intermetallic MoW2Co [Ama2] by EAM (force field) => arithmetic mean of the Voigt and Reuss shear moduli 110.1 GPa, aggregate Young's modulus Y (VRH) 290.9 GPa, ω_max(Γ) of the simulation cell 345.0 cm^-1, ΔE_mix vs. Pm-3n Mo3Co and Pm-3n W3Co -5.208 meV/atom, ν_VRH 0.322, polycrystalline P-wave velocity 5.470 km/s
intermetallic ZrTiPd [P4/nmm], +0.8% (001) biaxial strain by GGA-PBEsol (remark: without LO-TO splitting) => highest optical phonon frequency at Γ 290 cm^-1
barium strontium lead telluride (BaSrPb4Te6) [C2/m] by optB88-vdW => calculated band gap 1.32 eV
intermetallic Mg2NiZn [Fm-3m] by HSE => lowest zone-centre optic mode frequency (negative when imaginary) 92.97 cm^-1
cubic perovskite BaMoO3 [Pm-3m], +1.2% biaxial strain in the (001) plane by GGA-PBEsol => electronic density of states near the Fermi level (within about 0.2 eV) 0.376 states/eV per atom, E(ε) − E(0) 3.356 meV/atom, half-trace of the in-plane stress tensor (compression negative) 4.017 GPa
Pt2Te3S [P-3m1] by r2SCAN+D3(BJ) => calculated band gap 0.00 eV
calcium thorium sulfide (Ca2ThS4) [Cmmm], uniaxially strained by -3% along [001] by HSE06+BSE => index of refraction at 589 nm (excitons included) 2.446
MgHg3SeTe3 [R3m], -1.6% (0001) biaxial strain by r2SCAN+D3(BJ)-ATM => mean atomic volume 32.5 A^3/atom